Task: estimate the r2SCAN meta-GGA result for a Zn atom (bonded to 4 O; 2.71 Å from the defect) at interstitial H (charge -1; as a hydroxyl; nearest metals Ga at 2.3 Å, Ga at 2.4 Å, Ga at 2.7 Å, Zn at 2.7 Å and Zn at 2.7 Å) in amorphous-phase InGaZnO₄ (remark: not checked against measurements; a learned potential made the glass; the structure isn't a minimum in HSE06; it may ionize in a larger cell; metals trap two of the electrons, and in HSE06 such forms are almost never as stable as charge +1; includes a lasting rearrangement of the glass; without the cell's charged background, about 0.2 eV higher per unit of positive charge; with the core hole its sign may differ).
Answer: Zn 1s binding energy shift in the initial-state approximation, relative to the Zn mean in the pristine film -0.21 eV and defect-induced initial-state shift in the Zn 1s binding energy of the same atom -0.26 eV